Calculated properties

r2SCAN+rVV10 run on Ba₂SnTe₄ [P2₁/c] finished: mean Bader basin volume (Ba) = 29.9 Å³, mean Bader basin volume (Sn) = 25.1 Å³, mean Bader basin volume (Te) = 47.2 Å³
r2SCAN meta-GGA run on Ag2Sc2PaS6 [C2/m] finished: nearest neighbours (Ag–S) = 2.50 Å, nearest neighbours (Sc–S) = 2.60 Å, nearest neighbours (Pa–S) = 2.70 Å
r2SCAN meta-GGA run on Sc₂RuPdC [P4/mmm] finished: mean Bader charge (Sc) = 1.67 e, mean Bader charge (Ru) = -0.31 e, mean Bader charge (Pd) = -1.39 e, mean Bader charge (C) = -1.63 e
r2SCAN meta-GGA run on YAu11Ga [C2/m] finished: field gradient Vzz (Y) = -1.58 ×10²¹ V/m², field gradient's asymmetry (Y) = 0.25, field gradient Vzz (Ga) = -8.85 ×10²¹ V/m², field gradient's asymmetry (Ga) = 0.15, quadrupole coupling size (Ga) = 36.6 MHz, highest NQR line (Ga) = 18.4 MHz
HSE06 hybrid DFT run on Cs3TlCo2F8 [P-3m1] finished: calculated least direct gap = 5.11 eV, calculated band gap with spin-orbit coupling = 5.00 eV
r2SCAN meta-GGA run on ordered MgIn₃.₇₅Ga₀.₂₅ [P4/mmm] finished: elastic constant (C11) = 58.1 GPa, elastic constant (C12) = 38.1 GPa, elastic constant (C13) = 39.0 GPa, elastic constant (C33) = 58.3 GPa, elastic constant (C44) = 9.7 GPa, elastic constant (C66) = 9.8 GPa
r2SCAN meta-GGA run on NbFeRu₂ [P4/mmm] finished: nearest neighbours (Fe–Ru) = 2.64 Å, nearest neighbours (Nb–Ru) = 2.69 Å
r2SCAN shifted to the HSE06 gap run on NaAs [P2₁2₁2₁] finished: calculated onset above band gap = 0.09 eV, onset of direct absorption at 10 per μm = 1.93 eV, direct absorption at 589 nm = 16 per μm, efficiency of an ideal solar cell 0.5 μm thick by direct absorption = 29.5 %